Calculated properties

[r2SCAN+rVV10] α-cristobalite SiO2(101) with 4.9 single silanols per nm², etch step (*O)ZrF3 + HCl(g) → *OH + ZrClF3(g) (HCl breaking the last Zr-O back bond; once the site has reacted with 2 HF; Zr in place of the reacting Si atom; the site also has a dative bond to *OH), 1.63 nm² cell: length of the new O-H bond in the product = 0.98 Å